The band of the Si-O stretch of OH bonded to Si (the 2nd highest in wavenumber of 3 such; 2 modes per cell) at the reacting site before the step O-H* + O-SiMe2(NMe2)* → (O)2SiMe2* + HNMe2 (earlier: SiMe2(NMe2)2 binds at O-H and loses NMe2 as HNMe2) on amorphous SiO2 with 4.1 OH per nm² (1.5 nm² cell) was studied in rev-vdW-DF2 (remark: one small patch, and a learned potential made the glass), where its average bond length for the stretching mode equals 1.611 angstrom.

The band of the symmetric N-H stretch of weakly hydrogen-bonded NH2 bonded to Hf and Si (one mode per cell) at the reacting site after the step N-Hf(NH2)(NEtMe)2* + NH3 → N-Hf(NH2)2(NEtMe)* + HNEtMe (earlier: Hf(NEtMe)4 binds at N-H and loses NEtMe as HNEtMe, then NH3 replaces the grafted group's NEtMe with NH2, releasing HNEtMe) on β-Si3N4(0001) surface terminated with 6.0 NH2 and 6.0 NH per nm² (1.5 nm² cell) was studied in PBEsol (remark: the product may have lower forms), where its average bond length for the stretching mode equals 1.027 angstrom.